Compound  Space group  Case  Functional  Remark  Result  observed
(11-20) Al2PAs surface  R3m  9.9 Å film  revPBE+D3(BJ)  doubtful: it includes the strain energy of another functional's geometry  surface energy 1.18 J/m2  -
In3Al2P3As2  Cm  -  HSE06@PBE  -  theoretical band gap 1.68 eV  -
tantalum tungsten molybdenum silicide TaWMoSi6  Fmm2  neutral Si vacancy (next to 1 Mo, 5 Si, 3 Ta and 1 W), 27-atom cell, from the pure elements  r²SCAN  -  defect formation energy 2.84 eV  -
gallium aluminum phosphide Ga4AlP5  I-4m2  (100) surface plane, 3.9 Å film  r²SCAN  doubtful: it includes the strain energy of another functional's geometry  surface energy 0.74 J/m2  -
(100) TlSe-type TlInS2 surface  -  3.9 Å film  PBEsol  -  surface energy 0.23 J/m2  -
4H-ZnS  -  neutral S vacancy (site 2 of 2), under -1.5% of biaxial strain in the (0001) plane, 32-atom cell  PBEsol  -  mean outward shift of the defect site's first shell of neighbours -0.228 Å; largest shift of a host atom 0.520 Å  -
thorium ruthenium germanide ThRu2Ge2  I4/mmm  (100) surface plane, 6.4 Å film  r²SCAN  -  density of states within about 0.2 eV of the Fermi level 0.803 states/eV per atom  -
Cd3Hg3Se2Te4  P1  Sb on the Se site (site 1 of 2), 1 in 4  r²SCAN  -  substitution energy 1.75 eV  -
zirconium titanium carbide Zr4TiC5  C2/m  (100) surface plane, 9.5 Å film  PBE  -  surface energy 3.55 J/m2  -
B2 RuAl  -  Cd on the Al site, 1 in 16  PBEsol  -  substitution energy 2.89 eV  -
TeO3  R-3c  (11-20) surface, 10.1 Å film  PBE+D4  -  electron affinity 8.51 eV  -
(11-20) Ag surface  R-3m  7.1 Å film  SCC-DFTB (tight binding)  -  surface energy 1.27 J/m2  Ag (Fm-3m): mean surface energy = 1.14 J/m² (crystal-vapour)